First-principles data

Formula & Symmetry & System & Method & Remark & Result \\
\hline
monoclinic hafnia & - & nitrogen-silicon pair (N$_{\mathrm{i}}$–Si$_{\mathrm{Hf}}$), charge -1, at a 4-fold site of O, C1 symmetry, local vibrational mode: the 3rd highest of 4, mainly a stretch of O-Si & DFT (r2SCAN) & - & share of the mode's kinetic energy (on an O 1.65 Å from the defect's Si, the higher in share of 2 such) 0.44; share of the mode's kinetic energy (on an O 1.65 Å from the defect's Si, the lower in share of 2 such) 0.24; share of the mode's kinetic energy (on the defect's Si) 0.15; share of the mode's kinetic energy (on an O 1.69 Å from the defect's Si) 0.08 \\
monoclinic ZrO2 & P21/c & interstitial N, charge +3, C1 symmetry, local vibrational mode: the highest of 3, mainly a stretch of O-N & DFT (r2SCAN) & - & share of the mode's kinetic energy (on the defect's N) 0.57; share of the mode's kinetic energy (on an O 1.26 Å from the defect's N) 0.36; share of the mode's kinetic energy (on an O 1.28 Å from the defect's N) 0.06 \\
beta-silicon nitride & P6$_{3}$/m & phosphorus-magnesium pair (P$_{\mathrm{Si}}$–Mg$_{\mathrm{Si}}$), charge 0, C1 symmetry, local vibrational mode: the only one, mainly a stretch of N-P & DFT (r2SCAN) & - & share of the mode's kinetic energy (on an N 1.57 Å from the defect's P) 0.70; share of the mode's kinetic energy (on the defect's P) 0.15 \\
HfZrO4 & Pc & Ti on Hf's site next to interstitial H, polar orthorhombic phase, Hf and Zr in alternate (001) planes, charge +1, C1 symmetry, local vibrational mode: the highest of 2, mainly a stretch of O-H & DFT (r2SCAN) & - & share of the mode's kinetic energy (on the defect's H) 0.94; share of the mode's kinetic energy (on an O 0.97 Å from the defect's H) 0.06 \\
4H-silicon carbide & - & hydrogen-oxygen pair (H$_{\mathrm{i}}$–O$_{\mathrm{C}}$), 4H polytype, charge -1, C1 symmetry, local vibrational mode: the 3rd highest of 4, a bend or wag of H across its bonds to Si and Si & DFT (r2SCAN) & - & share of the mode's kinetic energy (on the defect's H) 0.89; angle of the motion from the c axis (for the defect's H) 71 degrees \\
wurtzite gallium(III) nitride & - & nitrogen-nitrogen pair (N$_{\mathrm{i}}$–N$_{\mathrm{i}}$), charge +2, Cs symmetry, local vibrational mode: the 3rd highest of 8 found about its light atoms, mainly a stretch of N-N & DFT (r2SCAN) & the defect has a further local mode, which wasn't calculated & share of the mode's kinetic energy (on one of the defect's two N) 0.45; share of the mode's kinetic energy (on an N 1.36 Å from the defect's N) 0.38; share of the mode's kinetic energy (on the other of the defect's two N) 0.08; share of the mode's kinetic energy (on an N 1.34 Å from the defect's N) 0.07; angle of the motion from the c axis (for one of the defect's two N) 68 degrees \\
diamond cubic silicon & Fd$\bar{3}$m & nitrogen interstitial defect (N$_{\mathrm{i}}$), charge 0, Cs symmetry, local vibrational mode: the 3rd highest of 4, mostly of atoms other than the defect's N & DFT (r2SCAN) & - & share of the mode's kinetic energy (on a Si 1.73 Å from the defect's N) 0.47; share of the mode's kinetic energy (on a nearby Si, the higher in share of 2 such) 0.23; share of the mode's kinetic energy (on a nearby Si, the lower in share of 2 such) 0.22 \\
α-quartz silicon dioxide & P3$_{2}$21 & oxygen-carbon pair (O$_{\mathrm{i}}$–C$_{\mathrm{Si}}$), charge 0, C1 symmetry, local vibrational mode: the highest of 5, in a phonon gap & DFT (r2SCAN) & - & share of the mode's kinetic energy (on the defect's C) 0.55; share of the mode's kinetic energy (on an O 1.39 Å from the defect's C) 0.09; share of the mode's kinetic energy (on an O 1.38 Å from the defect's C) 0.08; share of the mode's kinetic energy (on the defect's O) 0.05; angle of the motion from the c axis (for the defect's C) 60 degrees \\
bixbyite indium(III) oxide & - & carbon-aluminum pair (C$_{\mathrm{O}}$–Al$_{\mathrm{In}}$), charge +2, C1 symmetry, local vibrational mode: the 2nd highest of 7, an asymmetric O-C-O stretch & DFT (r2SCAN) & the structure may be metastable in r2SCAN & share of the mode's kinetic energy (on the defect's C) 0.68; share of the mode's kinetic energy (on an O 1.28 Å from the defect's C, the higher in share of 2 such) 0.16; share of the mode's kinetic energy (on an O 1.28 Å from the defect's C, the lower in share of 2 such) 0.15; angle of the motion from a ⟨110⟩ direction (for the defect's C) 4 degrees \\
zinc-blende Si$_{0.5}$Ge$_{0.5}$ & - & fluorine interstitial defect (F$_{\mathrm{i}}$), an ordered alloy, charge -1, C3v symmetry, local vibrational mode: the 2nd highest of 3, in a phonon gap & DFT (r2SCAN) & the cell may be too small; may depend on the cell's size and k-points & share of the mode's kinetic energy (on the defect's F) 0.43; share of the mode's kinetic energy (on a Si 1.85 Å from the defect's F) 0.31; share of the mode's kinetic energy (on a nearby Ge) 0.14; angle of the motion from a ⟨111⟩ direction (for the defect's F) 0 degrees \\